Computed values

CsSc2OTe2 (P4/mmm) by PBEsol -> energy of formation -1.88 eV per atom
europium nickel arsenide EuNi2As2 (P4/nmm) by r2SCAN -> shear modulus 48 GPa, Young's modulus 126 GPa